First-principles data

With r2SCAN, we obtain for the (001) surface of Mg5Pt6In (P4/mmm) a H2S adsorption energy ΔE_ads in the molecular state from r2SCAN of -0.14 eV.